DFT results

| formula | case | functional | distance from the Co atom to its nearest neighbour, O (charge -3) [Å] |
|---|---|---|---|
| ferroelectric orthorhombic zirconia | Co interstitial defect | DD-RSH-CAM | 2.00 |